Calculated properties

When a Ni substitutional on Mn (NiMn) in L21 MnCo2Al (substitution level 1/8) is calculated with MACE-MPA-0 (machine-learned potential), the substitution energy is 0.8 eV.
When a Ga substitutional on Si (GaSi) in trigonal NiSiP2 in P3m1 (substitution level 1/9) is calculated with PET-OMAD-S (machine-learned potential), the substitution energy is 0.2 eV.
We ran r2SCAN+SOC on an As substitutional on Ir (AsIr) in A15 Nb3Ir (substitution level 1/8) (remark: doubtful: it includes the strain energy of another functional's geometry) and found that its substitution energy is 0.6 eV.
We ran HSE06 on a La substitutional on Y (LaY) in rock-salt YN in Fm-3m (substitution level 1/27) and found that its substitution energy is 1.5 eV.
We ran PBEsol on an As substitutional on Ge (AsGe) (site 2 of 4) in orthorhombic Sc2Nb3Ge3 in Amm2 (substitution level 1/12) and found that its substitution energy is -0.4 eV.
We ran r²SCAN on La substituting for Ba in BaMgB2O5 in C2 (1 in 6) and found that its substitution energy is 1.6 eV.
We ran HSE06 on a Lu substitutional on Mg (LuMg) in MgAl2O4 spinel in Fd-3m (substitution level 1/8) (remark: doubtful: it includes the strain energy of another functional's geometry) and found that its substitution energy is 3.1 eV.
When a Cu substitutional on Ag (CuAg) (12-fold site) in orthorhombic Sr2Pt5Ag5 in Pmmm (substitution level 1/10) is calculated with HSE06, the substitution energy is -0.1 eV.
We ran HSE06 on a Co substitutional on Ni (CoNi) in cubic HfNi4Au in F-43m (substitution level 1/16) (remark: doubtful: the cells may be in different spin or electronic states, so their differences needn't come from the stated change) and found that its substitution energy is -0.6 eV.
We ran r2SCAN+D3(BJ)-ATM on a Si substitutional on Al (SiAl) (site 2 of 2) in monoclinic In2AlP3 in Pm (substitution level 1/4) and found that its substitution energy is 2.1 eV.
We ran PBEsol on a Ca substitutional on In (CaIn) in CsCl-type PdIn (substitution level 1/16) (remark: doubtful) and found that its substitution energy is -0.6 eV.
When a Zr substitutional on Hf (ZrHf) in monoclinic ScHfTe4 in P2/m (substitution level 1/4) is calculated with optB88-vdW (remark: doubtful: it includes the strain energy of another functional's geometry), the substitution energy is -0.2 eV.
When a C substitutional on P (CP) in tetragonal YCo2SiP in I4mm (substitution level 1/5) is calculated with r²SCAN (remark: doubtful: this method may have relaxed the cell to another structure than the given one), the substitution energy is 3.1 eV.
When Nb substituting for Si in A15 Mo3Si in Pm-3n (1 in 8) is calculated with PBEsol, the substitution energy is 2.3 eV.
When a Zr substitutional on Pt (ZrPt) in trigonal Pt2Al3 in P-3m1 (substitution level 1/18) is calculated with rev-vdW-DF2 (remark: doubtful: it includes the strain energy of another functional's geometry), the substitution energy is 4.3 eV.
We ran r²SCAN on a Sr substitutional on Mg (SrMg) in orthorhombic MgB4 in Pnma (substitution level 1/8) and found that its substitution energy is 0.4 eV.
When a Sn substitutional on Si (SnSi) (next to 2 Ge and 2 Si) in monoclinic GeSi2 in P2/m (substitution level 1/16) is calculated with r²SCAN, the substitution energy is 0.6 eV.
We ran PBEsol on a H substitutional on O (HO) (3-fold site) in monoclinic YSeO3F in P2_1/c (substitution level 1/12) and found that its substitution energy is 4.4 eV.
We ran PET-OMat-S (machine-learned potential) on Zr substituting for Mo in MoB in C2/c (1 in 14) and found that its substitution energy is -0.5 eV.
When a Mo substitutional on Fe (MoFe) in tetragonal HfFeAl5 in P4/mmm (substitution level 1/4) is calculated with HSE06, the substitution energy is 0.5 eV.
When a Re substitutional on Ti (ReTi) in orthorhombic CaTi2O4 in Cmcm (substitution level 1/12) is calculated with r2SCAN+D3(BJ)+SOC, the substitution energy is 5.5 eV.
When a Te substitutional on W (TeW) in 2H-WS2 in P6_3/mmc (substitution level 1/8) is calculated with HSE06+D3(BJ), the substitution energy is 6.8 eV.
When a Ge substitutional on P (GeP) in triclinic MgP2H10O10 in P-1 (substitution level 1/4) is calculated with rVV10, the substitution energy is 3.5 eV.
We ran HSE06 on an Au substitutional on Co (AuCo) in rhombohedral Nb2Fe3Co in R-3m (substitution level 1/4) (remark: doubtful: it includes the strain energy of another functional's geometry) and found that its substitution energy is 0.6 eV.
When I substituting for Te (site 1 of 4) in HfZrTa2Te8 in P-3m1 (1 in 24) is calculated with HSE06+D3(BJ), the substitution energy is -0.4 eV.
We ran PET-OMat-S (machine-learned potential) on a Ni substitutional on Pd (NiPd) in tetragonal Hf2PdCu2 in P4/mbm (substitution level 1/6) and found that its substitution energy is 1.0 eV.
We ran r²SCAN on a La substitutional on Y (LaY) in tetragonal Y2RuAgC in P4/mmm (substitution level 1/12) and found that its substitution energy is 0.5 eV.
When a P substitutional on S (PS) in rhombohedral HgCdSTe in R3m (substitution level 1/7) is calculated with PET-OMAD-S (machine-learned potential), the substitution energy is 1.0 eV.
We ran r²SCAN on a Cd substitutional on Sn (CdSn) in orthorhombic Ni2SnAs in Pmmn (substitution level 1/8) and found that its substitution energy is 0.4 eV.
We ran SevenNet-l3i5 (machine-learned potential) on a Mn substitutional on vanadium (Mn_{V}) in rhombohedral Ti2VMoC4 in R3m (substitution level 1/4) and found that its substitution energy is 1.5 eV.
We ran MACE-MPA-0 (machine-learned potential) on a Bi substitutional on Si (BiSi) in hexagonal WSi2 in P6_222 (substitution level 1/18) and found that its substitution energy is 4.9 eV.
When Bi substituting for Mn in Yb2MnSe4 in I41/amd (1 in 4) is calculated with AM05 (remark: doubtful: it includes the strain energy of another functional's geometry), the substitution energy is 1.1 eV.